{"formula": "the reaction Mo(C6H6)(CO)3(g) + 3 N2O(g) → Mo(s) + C6H6(g) + 3 CO2(g) + 3 N2(g)", "xc": "CCSD(T) with measured sublimation enthalpies", "ΔH_rxn(298 K) [eV]": -10.59}
{"formula": "reaction Ru(CH2CHCHCH2)(PhEt)(g) + H2(g) → Ru(s) + PhEt(g) + 2 C2H4(g)", "case": "PhEt: ethylbenzene", "xc": "ωB97M(2) with measured sublimation enthalpies", "remark": "the same calculation in ωB97M-V missed its lab check", "ΔH_rxn(298 K) [eV]": -0.26}
{"formula": "the reaction Ir(EtCp)(CO)2(g) + 1/4 O2(g) → Ir(s) + cyclo[C(CHCH3)CHCHCHCH](g) + 2 CO(g) + 1/2 H2O(g)", "xc": "CCSD(T) with measured sublimation enthalpies", "ΔH_rxn(298 K) [eV]": 0.82}
{"formula": "reaction 1/2 [RhCl(CO)2]2(g) + 1/4 N2H4(g) → Rh(s) + 2 CO(g) + 1/4 N2(g) + HCl(g)", "xc": "ωB97M-V with measured sublimation enthalpies", "remark": "this method missed its lab check", "ΔH_rxn(298 K) [eV]": 0.33}